Calculated properties

1. baddeleyite (ZrO2), Ru-on-Zr substitution, charge +2, spin 1, about C1 symmetry, nucleus: Ru with 7 O at 1.84 to 2.15 Å, part of the defect and with the most spin: DD-PBE0 on HSE06 geometries (remark: not checked against measurements; the ground state is unsure) quadrupolar coupling constant of ruthenium-101 110 MHz
2. NH2/H-terminated AlN(10-10) (one NH2 on each surface Al, one H on each surface N), band of the rock of NH2 bonded to Hf (2 modes per cell) at the reacting site after the step N-H* + N-Hf(NH2)3* → (N)2Hf(NH2)2* + NH3 (earlier: HfCl4 binds at N-H and loses Cl as HCl, then NH3 replaces the grafted group's Cl with NH2, releasing HCl (three times)), 0.9 nm² supercell: rev-vdW-DF2 (remark: not checked against measurements; the product may have lower forms; less sure, as it couples to atoms that were held) infrared band strength per cell for out-of-plane polarisation 0.1 km/mol
3. hydroxylated anatase TiO2(001) at a terminal OH coverage of 4.7 nm⁻², O atom (bonded to H and O, and to Ti of the surface) of intact adsorbed H2O2, θ = 0.78 nm⁻²: r2SCAN ΔSCF on r2SCAN+rVV10 geometries (remark: not checked against measurements; the real surface's full reconstruction is left out; less sure, as electrons probably drifted into a level that the hole pulls down) O 1s XPS chemical shift vs. O bonded to both H and O in the free H2O2 molecule -0.64 eV, final-state screening contribution to the O 1s XPS shift with respect to O bonded to H and O in gas-phase H2O2 -2.28 eV
4. CuInP2Se6 monolayer with the CuInP2S6 prototype structure, +2% equibiaxial strain, geometry optimization from a polar initial guess, dipole moment upward: LDA (remark: the same calculation in r2SCAN+rVV10 missed its lab check) vertical position of the mobile cation relative to the layer centre (positive up) 1.300 Å
5. pristine Mo(110), N atom (bonded to 2 C and Ta; one of 2 alike) of intact adsorbed Ta(NMe2)5, θ = 0.89 nm⁻²: RPBE ΔSCF on r2SCAN+rVV10 geometries (remark: not checked against measurements; partly dissociated, with a bond stretched by over 18%; at best metastable, as a reacted form is lower; the hole is probably overscreened in this small cell; a charge-transfer final state, so the main line may lie higher) core-level N 1s binding-energy shift (relative to N bonded to 2 C and Ta in gaseous Ta(NMe2)5, a mean over 5 such atoms, after adding the adsorbate-free surface's work function) -0.40 eV
6. Cl/Si0.5Ge0.5(100)-(2×1) at a coverage of one Cl on each dimer atom, etch step (*Ge)2GeCl2 → the surface without it + GeCl2(g) (GeCl2 leaving; once the site has reacted with 1 HCl), at the Ge that starts bonded to Cl at 2.17, Cl at 2.18, Ge at 2.45 and Ge at 2.46 Å, whose 2.45 Å bond breaks, whose 2.46 Å bond breaks, 1.22 nm² cell: HSE06-D3(BJ)//r2SCAN+rVV10 (remark: includes the strain of a crowded layer; its k-points omit Γ, so the gap may be too wide; one random arrangement of the alloy) computed gap between the highest occupied and lowest unoccupied levels of the thin slab before reaction, including surface states 1.93 eV, HOMO level of the slab before the etch step (E_vac = 0) -6.62 eV, energy of the lowest unoccupied state of the initial slab, referenced to vacuum -4.69 eV, computed band gap E_g of the thin slab after reaction (surface states included, any gas-phase product removed) 0.97 eV, slab HOMO energy vs. vacuum after reaction, with any gas-phase product removed -6.60 eV, slab LUMO energy vs. vacuum after reaction, with any gas-phase product removed -5.63 eV
7. diamond(100)(2×1) with each dimer atom capped by one F, etch step (*C)2(*CF)CF + F(g) → (*C)(*CF)CF2 + *C• (F• breaking the C-C back bond), surface unit cell of 1.01 nm²: HSE06-D3(BJ)//r2SCAN+rVV10 (remark: not checked against measurements) pre-reaction adsorption energy, negative for a bound state -0.03 eV, reaction energy with the separated reactants as the zero of energy 1.97 eV
8. beta-Si3N4 in P63/m, C–vacancy complex (C_Si–V_N), nitrogen site having 3 silicon neighbours, mean distance 1.74 Å, excess of spin-up over spin-down worth 1 μB at charge -2 and 0 μB at charge -3, charge -3 relaxed to a metastable form: DD-r2SCAN (remark: the same atoms are lower as another defect) (-2/-3) level relative to the valence band maximum 6.39 eV, (-2/-3) level's depth below the conduction band minimum 0.56 eV
9. diamond cubic Si in Fd-3m, Ge on Si's site next to N on Si's site, net spin 1 μB at charge 0 and 0 μB at charge -1: r2SCAN (remark: such barriers missed their lab check, and real ones can be far lower) E_b,n (classical, CC diagram, q = 0 before capture) 0.00 eV, Marcus barrier for electron capture in charge state 0 0.01 eV, Marcus barrier for hole capture in charge state -1 0.20 eV
10. gaseous Si(vinyl)4, name: tetravinylsilane: G0W0@ωB97X-D3(BJ)//ωB97X-D3(BJ) (remark: not checked against measurements) binding energy of occupied level 11, counted from the highest, with levels of like energy grouped 23.9 eV, binding energy of occupied level 12, counted from the highest, with levels of like energy grouped 24.4 eV
11. bare C54-TiSi2(001), C atom (in C2H6ClSi; bonded to 3 H and Si; one of 2 alike) of reacted SiMe2Cl2 (split into C2H6ClSi (on Si and Ti) and Cl (on Ti)), coverage 0.64 per nm²: r2SCAN ΔSCF on r2SCAN+rVV10 geometries (remark: its lab check passed, but had no case like this; the thin slab distorts; the surface is metastable, as it has a lower form; other products may be lower) binding energy of the C 1s photoemission line (zero at the Fermi level, calibrated using one measured line) 284.65 eV
12. HfCp(NMe2)3 adsorbed on bare monoclinic HfO2(001), coverage 0.95 × 10¹⁴ cm⁻², molecular state: r2SCAN+rVV10 (remark: partly dissociated, with a bond stretched by over 18%; the surface is metastable, as it has a lower form; a bond of the surface opens) minimum Hf-O distance between adsorbate Hf and surface O 2.20 Å, minimum N-Hf distance between adsorbate N and surface Hf 2.18 Å, largest change in Hf-N bond length on adsorption 0.483 Å, largest change in Hf-C bond length on adsorption 0.141 Å, largest change in C-N bond length on adsorption 0.037 Å
13. Ge(100)-(2×1):H (one H on each dimer atom) after adsorbing 1.6 HF per nm², surface unit cell of 1.28 nm²: RPBE//r2SCAN+rVV10 (remark: a rebuilt layer, which a real surface needn't reach; r2SCAN+rVV10 missed its lab check on level shifts) shift of the vacuum level from the unmodified surface, relative to the potential deep in the slab 0.33 eV
14. sapphire (Al2O3), C–Cu complex (C_O–Cu_i), charge +1, spin 1, about C1 symmetry, nucleus: O with 4 Al at 1.84 to 2.03 Å, 2.58 Å from the atom with the most spin: r2SCAN on HSE06 geometries (remark: in a test radical the isotropic part was over 25% off the all-electron value) a_iso(¹⁷O) -17.4 MHz, ¹⁷O anisotropic HFCC A_aniso (A∥ = A_iso + 2A_aniso) -4.60 MHz
15. initial complex formed between Al(CH3)2Cl and PH3 in the gas phase before protolytic cleavage to Al(CH3)(PH2)Cl and CH4, in the singlet electronic state: ωB97M-V//ωB97X-D3(BJ) (remark: not checked against measurements) enthalpy relative to the separated reactants at 298 K -44.8 kJ/mol
16. aqueous-phase reaction of OH⁻ with the hydrogen-terminated Si10 cage that cleaves the SiH-Si bond at a corner representing the (111) surface, 3 additional explicit water molecules, 1 M etchant, associative mechanism: B3LYP-D4/C-PCM (remark: this method missed its lab check) Gibbs free energy at 25 °C of the upper point relative to the lower point (points taken from the ωB97M-V barrier) 67.5 kJ/mol
17. 4H-SiC in P63mc, Cl–N complex (Cl_C–N_i), 4H polytype, charge -1, spin 1/2, on the hexagonal site of C, about Cs symmetry, nucleus: Si with 4 C at 1.84 to 1.90 Å and 1 Si at 2.51 Å, 2.51 Å from the atom with the most spin, mean of 2 alike: HSE06 (remark: rough, as it's sensitive to the k-mesh; the isotropic part lacks core polarization) ²⁹Si isotropic hyperfine coupling constant -28.1 MHz, anisotropic ²⁹Si hyperfine constant b (A∥ = a + 2b) -1.22 MHz
18. amorphous In-Ga oxide (In:Ga = 2:1), In atom (neighbours O at 2.09, 2.16, 2.16, 2.30 and 2.33 Å; H at 1.80 Å; nearest metal Ga at 3.06 Å; 1.8 Å from the defect) at an O vacancy holding one H (charge -1; as H on metal; the missing O was bonded to 2 In and 2 Ga; nearest metals In at 1.9 Å, Ga at 2.1 Å, In at 2.2 Å, Ga at 2.3 Å and Ga at 3.4 Å): r2SCAN ΔSCF (remark: not checked against measurements; a learned potential made the glass; it may ionize in a larger cell; metals trap two of the electrons, and in HSE06 such forms are almost never as stable as charge +1; includes a lasting rearrangement of the glass; without the cell's charged background, about 0.2 eV higher per unit of positive charge) In 3d core-level binding energy shift relative to the In average in the defect-free film -0.48 eV
19. MgO in Fm-3m, Ga on Mg's site next to Li on Mg's site, charge -1, spin 1/2, about C2v symmetry, nucleus: Ga with 4 O at 2.03 to 2.19 Å, part of the defect and with the most spin: HSE06 (remark: this charge is never the stable one; the isotropic part lacks core polarization) ⁶⁹Ga principal hyperfine coupling constant (smallest in magnitude) 7762 MHz, ⁶⁹Ga principal hyperfine coupling constant (second largest in magnitude) 7762 MHz, ⁶⁹Ga A-tensor eigenvalue of largest magnitude 7803 MHz
20. amorphous In-Zn oxide (In:Zn = 1:1), O atom (bonded to 1 In and 2 Zn; 2.63 Å from the defect) at an O vacancy with one H 2.2 Å away (charge -1; as H on metal; the missing O was bonded to 2 In and 1 Zn; the metals nearest to the vacant site are In at 1.6 Å, In at 1.8 Å, Zn at 2.3 Å, In at 3.2 Å and In at 3.3 Å): LAK on r2SCAN geometries (remark: such values missed their lab check; a learned potential made the glass; the structure isn't a minimum in HSE06; it may ionize in a larger cell; metals trap two of the electrons, and in HSE06 such forms are almost never as stable as charge +1) nuclear quadrupole coupling constant C_Q of ¹⁷O 3.43 MHz
21. ZnF2 surface with (110) orientation, ligand transfer F* + Hacac → acac* + HF, which hands acac to a top Zn atom (originally bonded to 5 F), surface unit cell of 1.65 nm²: r2SCAN+rVV10 ZPE(TS) − ZPE(adsorbed state) -0.04 eV, ZPE(TS) − ZPE(separated reactants) -0.03 eV, ZPE correction to the adsorption energy before reaction 0.01 eV
22. wurtzite ZnO, Tc-on-Zn substitution, μ_tot(q = +2) = 3 μB, μ_tot(q = +1) = 4 μB, q = +2 in a metastable atomic configuration: DD-r2SCAN (remark: such values missed their lab check) reorganisation energy λ for q = +2, starting at the q = +1 equilibrium geometry 1.19 eV, Huang–Rhys factor in charge state +2, starting from the geometry of charge state +1 27, accepting-mode phonon energy ħΩ for charge state +2, along the +2/+1 configuration coordinate 40 meV, reorganisation energy λ for q = +1, starting at the q = +2 equilibrium geometry 1.24 eV, Huang–Rhys factor in charge state +1, starting from the geometry of charge state +2 31, accepting-mode phonon energy ħΩ for charge state +1, along the +2/+1 configuration coordinate 37 meV
23. otherwise H-covered cubic SiC(001)-2×1 (3C polytype), reaction Cl* → Cl(g) (desorption of a radical) at a surface Si atom, next to an H-covered Si atom, in-plane cell area 1.52 nm²: r2SCAN+rVV10 (remark: not checked against measurements) E_des 4.50 eV
24. amorphous In-Ga-Zn oxide (In:Ga:Zn = 1:4:1), O atom (bonded to 3 In and 1 Ga; 2.68 Å from the defect) at an O vacancy (charge 0; the missing O was bonded to 3 In and 1 Ga; nearest metals Ga at 1.6 Å, In at 1.8 Å, In at 2.6 Å, In at 2.7 Å and Ga at 3.2 Å): LAK on r2SCAN geometries (remark: such values missed their lab check; a learned potential made the glass) nuclear quadrupole coupling constant C_Q of ¹⁷O 1.38 MHz
25. gas-phase formation of SiCl2F2 and HCl from SiCl3F and HF by protonolysis: r2SCAN-D4//ωB97X-D3(BJ) reaction enthalpy ΔH_r (298 K) -57.0 kJ/mol
26. a-Hf2Si2O5N2, reaction Si-N + H2 → Si-H + H-N of one molecule with one Si-N bond, for one 1.78 Å Si–N linkage singled out for a low-lying reaction product, its attacked Si joined to 3 O and 1 N and its outgoing N bridging 3 Si at 116° and 120° to the linkage: PBE0-D3(BJ) on r2SCAN+rVV10 geometries (remark: barely checked against measurements; a learned potential made the glass; probably about 0.2 eV too low, to judge by coupled cluster on molecules; the search is unsure in glasses with a metal) transition-state energy relative to the gas-phase molecule and pristine glass 1.51 eV, ΔE‡ relative to the molecule's lowest minimum beside the bond 1.24 eV
27. LiF surface with (100) orientation, reaction Li* + F* + CH3COOH(g) → Li(CH3COO)* + HF(g) at a top Li atom (originally bonded to 5 F), surface unit cell of 1.18 nm²: ωB97M-V//r2SCAN+rVV10 (remark: not checked against measurements) energy change on ligand uptake 0.55 eV
28. aqueous HO2⁻ oxidizing the Si-Si bond of the SiGe model cluster Si(OH)3-Si(GeH3)3, stepwise oxidative pathway, 1 M etchant, 3 added explicit waters: LC-ωPBE-D3(BJ)/SMD//B3LYP-D4 (remark: this method missed its lab check) Gibbs free energy of the reactant complex relative to the separated reactants at 25 °C -17.3 kJ/mol, free energy of the Si–O bond-forming transition state TS1 relative to the isolated reactants at 25 °C 27.2 kJ/mol, Gibbs free energy of the intermediate (adduct) relative to the separated reactants at 25 °C 7.4 kJ/mol, ΔG(TS2) vs. separated reactants (Si–O forming, Si–Si and O–O breaking, 2 H transfers, 25 °C) 53.0 kJ/mol, G_rel of the product complex (25 °C, reference: infinitely separated reactants) -512.8 kJ/mol
29. amorphous In-Ga-O with In:Ga = 1:1, O atom (bonded to 3 In and 1 Ga; 2.98 Å from the defect) at interstitial H (charge -1; as H on metal; nearest metals Ga at 1.7 Å, In at 1.8 Å, Ga at 2.7 Å, In at 3.1 Å and Ga at 3.3 Å): LAK on r2SCAN geometries (remark: such values missed their lab check; a learned potential made the glass; usually not the lowest form at this charge; includes a lasting rearrangement of the glass) nuclear quadrupole coupling constant C_Q of ¹⁷O 1.84 MHz
30. pristine Ta(110), Si atom (in ClSi; bonded to Cl, and to 4 Ta of the surface) of reacted SiCl4 (split into ClSi (on Ta) and 3 × Cl (on Ta)), θ = 0.81 nm⁻²: r2SCAN on r2SCAN+rVV10 geometries (remark: other products may be lower) Bader charge on Si in the ground state 0.10 e, net Bader charge of the core-ionized silicon atom, core-hole charge included -0.41 e, Bader electrons gained by the adsorbate upon core-hole creation (overestimates the charge transfer) 1.28
31. amorphous phase of In-Ga-Zn-O with 1:2:1 cation stoichiometry, O atom (bonded to 3 In at 2.07 to 2.12 Å), quenched structure 6, no defects: r2SCAN with semicore states (remark: such values missed their lab check; a learned potential made the glass) nuclear quadrupole coupling constant C_Q of ¹⁷O 4.87 MHz
32. amorphous In-Zn-O with In:Zn = 2:1, In atom (bonded to 5 O; to 6 O without the defect; 2.49 Å from the defect) at an O vacancy holding one H (charge -1; as H on metal; the missing O was bonded to 4 In; nearest metals In at 1.7 Å, In at 2.4 Å, In at 2.5 Å, In at 2.5 Å and Zn at 2.8 Å): HSE06 on r2SCAN geometries (remark: such values missed their lab check, which had only other elements; a learned potential made the glass; it may ionize in a larger cell; metals trap two of the electrons, and in HSE06 such forms are almost never as stable as charge +1; includes a lasting rearrangement of the glass) ¹¹⁵In nuclear quadrupole coupling constant (C_Q) 303 MHz